DFT results

[r2SCAN+rVV10] tetragonal CuMnBaP2 (I-4m2): min(E_non-FM) − E_FM = 46 meV per magnetic atom
[DFT (r2SCAN)] trigonal Ga3NiCo2 (P-3m1): min(E_non-FM) − E_FM = 28 meV per magnetic atom